Compound	Symmetry	System	Functional	Remark	Result
inverse Heusler Mn2RuSi	-	(110) slab, 4.0-Å-thick slab	GGA-PBEsol	-	distance between the film's outermost nuclei 2.317 Å
cubic NiO	-	(001) slab, 6.3-Å-thick slab	GGA-PBE	not the ground state	distance between the film's outermost nuclei 4.230 Å
YSeH	P-6m2	(11-20) slab, 7.6-Å-thick slab	GGA-PBEsol	-	distance between the film's outermost nuclei 6.040 Å; shortest distance between two atoms 2.051 Å
SrAlGeH	P3m1	(11-20) surface, 6.4 Å film	GGA-PBEsol	-	distance between the film's outermost nuclei 6.459 Å; shortest distance between two atoms 1.669 Å
CsCl-type CsH	-	(110) slab, 21.8-Å-thick slab	GGA-PBE	-	distance between the film's outermost nuclei 19.03 Å; shortest distance between two atoms 3.190 Å
AcH2	Fm-3m	(111) slab, 13.5-Å-thick slab	r²SCAN	-	distance between the film's outermost nuclei 11.94 Å; shortest distance between two atoms 2.441 Å
TaVH	Fdd2	(010) slab, 6.8-Å-thick slab	GGA-PBE	-	distance between the film's outermost nuclei 6.288 Å; shortest distance between two atoms 1.746 Å
AlH3	R-3c	(11-20) slab, 4.4-Å-thick slab	GGA-PBEsol	-	distance between the film's outermost nuclei 4.379 Å; shortest distance between two atoms 1.598 Å